Calculated properties

Within r²SCAN+rVV10, 2H-MoS2 (P63/mmc) with 12.5% of the Mo atoms replaced by Nb (2.3×10²¹ cm⁻³) (layered bulk, ordered array of neutral dopants, undoped r2SCAN+rVV10 cell) (remark: not checked against measurements) is found to have a mean linear strain ε_lin if the fixed-cell constraint were released of 0.089 %, a strain along the c axis if the cell were allowed to relax of -1.465 %, a stress-free strain perpendicular to c of 0.866 %, a linear lattice dilation per unit dopant density of 0.39 Å^3 and a calculated lattice-strain contribution to the doping-induced band gap change of -0.094 eV. Within RPBE on rescaled rev-vdW-DF2 geometries, subsurface N interstitial at the Al-terminated θ-CuAl2(001) surface (1.4 × 10¹⁴ N atoms/cm², most stable position down to a depth of 2.15 Å) (remark: the same calculation in rev-vdW-DF2 missed its lab check on pure metals) is found to have a ΔE_abs for NH3(g) → N(abs) + 3/2 H2(g) (negative if exothermic) of 0.74 eV and a relative energy (on-surface nitrogen taken as zero) of 0.92 eV. A Zn atom (bonded to 4 O; 3.87 Å from the defect) at interstitial H (charge -1; as a hydroxyl; nearest metals Zn at 2.4 Å, Zn at 2.4 Å, Zn at 2.4 Å, Ga at 2.9 Å and Zn at 2.9 Å) in a-GaZnO (Ga:Zn = 1:5) was studied in HSE06 on r²SCAN geometries (remark: such values missed their lab check; a learned potential made the glass; metals trap two of the electrons, and in HSE06 such forms are almost never as stable as charge +1), where its nuclear quadrupole coupling constant C_Q of ⁶⁷Zn equals 39.9 MHz. Within ωB97M-V//ωB97X-D3(BJ), the gas-phase dissociative ionization e⁻ + NbCl5(NH3) → NbCl5⁺ + NH3 + 2 e⁻ (remark: not checked against measurements) is found to have a thermodynamic threshold energy at 0 K of 11.29 eV.